non-crystalline Ga-Zn oxide of metal composition Ga:Zn = 1:5, O atom (bonded to 1 Ga and 2 Zn; 2.43 Å from the defect) at an O vacancy (charge +2; the missing O was bonded to 4 Zn; nearest metals Zn at 2.0 Å, Zn at 2.2 Å, Zn at 2.6 Å, Zn at 2.9 Å and Zn at 3.3 Å) / HSE06 on r²SCAN geometries (remark: such values missed their lab check; a learned potential made the glass) / quadrupole coupling C_Q of ¹⁷O 4.72 MHz
amorphous InGaZnO₄, O atom (bonded to 2 In, 1 Ga and 1 Zn; 2.57 Å from the defect) at an O vacancy with one H 2.7 Å away (charge -1; as H on metal; the missing O was bonded to 1 In and 2 Zn; the metals nearest to the vacant site are Zn at 1.2 Å, Zn at 1.8 Å, In at 2.3 Å, Ga at 2.9 Å and Ga at 2.9 Å) / HSE06 on r²SCAN geometries (remark: such values missed their lab check; a learned potential made the glass; metals trap two of the electrons, and in HSE06 such forms are almost never as stable as charge +1) / quadrupole coupling C_Q of ¹⁷O -2.47 MHz
a-InGaZnO (In:Ga:Zn = 4:1:1), O atom (bonded to 3 In and 1 Ga; 3.60 Å from the defect) at interstitial H (charge -1; as a hydroxyl; nearest metals Zn at 2.4 Å, In at 2.7 Å, In at 3.1 Å, Ga at 3.1 Å and Ga at 3.2 Å) / LAK on r²SCAN geometries (remark: such values missed their lab check; a learned potential made the glass; it may ionize in a larger cell; metals trap two of the electrons, and in HSE06 such forms are almost never as stable as charge +1; includes a lasting rearrangement of the glass) / quadrupole coupling C_Q of ¹⁷O -2.56 MHz
non-crystalline In-Ga oxide of metal composition In:Ga = 1:1, O atom (bonded to 1 In and 2 Ga; 2.86 Å from the defect) at an O vacancy (charge +2; the missing O was bonded to 3 In and 1 Ga; nearest metals In at 2.4 Å, In at 2.4 Å, Ga at 2.5 Å, In at 2.6 Å and Ga at 3.1 Å) / HSE06 on r²SCAN geometries (remark: such values missed their lab check; a learned potential made the glass; includes a lasting rearrangement of the glass) / quadrupole coupling C_Q of ¹⁷O 3.29 MHz
non-crystalline In-Zn oxide of metal composition In:Zn = 1:3, O atom (bonded to 5 Zn; 2.96 Å from the defect) at interstitial H (charge -1; as H on metal; nearest metals Zn at 1.5 Å, Zn at 1.8 Å, Zn at 2.1 Å, Zn at 2.7 Å and Zn at 3.1 Å) / LAK on r²SCAN geometries (remark: such values missed their lab check; a learned potential made the glass; usually not the lowest form at this charge) / quadrupole coupling C_Q of ¹⁷O 1.77 MHz
non-crystalline In-Ga oxide of metal composition In:Ga = 2:1, O atom (bonded to 3 In and 1 Ga; 3.01 Å from the defect) at an O vacancy (charge +2; the missing O was bonded to 4 In; nearest metals In at 2.2 Å, In at 2.4 Å, In at 2.6 Å, In at 2.7 Å and In at 3.5 Å) / r²SCAN (remark: such values missed their lab check; a learned potential made the glass) / quadrupole coupling C_Q of ¹⁷O 2.57 MHz / field-gradient asymmetry η 0.76
non-crystalline In-Ga oxide of metal composition In:Ga = 3:1, O atom (bonded to 3 In at 2.04 to 2.21 Å), defect-free, melt-quenched sample 5 / HSE06 on r²SCAN geometries (remark: such values missed their lab check; a learned potential made the glass; the sign means little, as η is near 1) / quadrupole coupling C_Q of ¹⁷O -4.54 MHz
amorphous Ga-Zn oxide (Ga:Zn = 5:1), O atom (bonded to 3 Ga; 3.11 Å from the defect) at interstitial H (charge +1; as a hydroxyl; nearest metals Ga at 2.4 Å, Ga at 2.5 Å, Ga at 2.9 Å, Ga at 3.0 Å and Ga at 3.0 Å) / LAK on r²SCAN geometries (remark: such values missed their lab check; a learned potential made the glass) / quadrupole coupling C_Q of ¹⁷O 4.40 MHz
non-crystalline Ga-Zn oxide of metal composition Ga:Zn = 1:1, O atom (bonded to 2 Ga and 2 Zn; to 2 Ga and 1 Zn without the defect; 2.93 Å from the defect) at an O vacancy holding one H (charge +1; as H on metal; the missing O was bonded to 1 Ga and 2 Zn; nearest metals Zn at 1.6 Å, Zn at 1.9 Å, Ga at 2.8 Å, Ga at 3.2 Å and Ga at 3.4 Å) / LAK on r²SCAN geometries (remark: such values missed their lab check; a learned potential made the glass; includes a lasting rearrangement of the glass; the sign means little, as η is near 1) / quadrupole coupling C_Q of ¹⁷O -3.13 MHz
amorphous Ga₂O₃, O atom (bonded to 3 Ga; 2.86 Å from the defect) at an O vacancy holding one H (charge -1; as H on metal; the missing O was bonded to 3 Ga; nearest metals Ga at 2.0 Å, Ga at 2.0 Å, Ga at 2.6 Å, Ga at 2.7 Å and Ga at 3.0 Å) / LAK on r²SCAN geometries (remark: such values missed their lab check; a learned potential made the glass; metals trap two of the electrons) / quadrupole coupling C_Q of ¹⁷O 4.85 MHz
non-crystalline In-Ga oxide of metal composition In:Ga = 1:2, O atom (bonded to 1 In and 2 Ga; 3.00 Å from the defect) at an O vacancy holding one H (charge +1; as H on metal; the missing O was bonded to 1 In and 2 Ga; nearest metals Ga at 1.9 Å, In at 2.2 Å, Ga at 2.3 Å, Ga at 3.1 Å and Ga at 3.7 Å) / r²SCAN (remark: such values missed their lab check; a learned potential made the glass) / quadrupole coupling C_Q of ¹⁷O 5.93 MHz / field-gradient asymmetry η 0.62
non-crystalline In-Zn oxide of metal composition In:Zn = 2:1, O atom (bonded to 2 In and 1 Zn; 3.63 Å from the defect) at an O vacancy holding one H (charge -1; as H on metal; the missing O was bonded to 3 In; nearest metals In at 1.7 Å, In at 2.3 Å, In at 2.5 Å, In at 3.0 Å and In at 3.0 Å) / HSE06 on r²SCAN geometries (remark: such values missed their lab check; a learned potential made the glass; the structure isn't a minimum in HSE06; it may ionize in a larger cell; metals trap two of the electrons, and in HSE06 such forms are almost never as stable as charge +1) / quadrupole coupling C_Q of ¹⁷O 6.10 MHz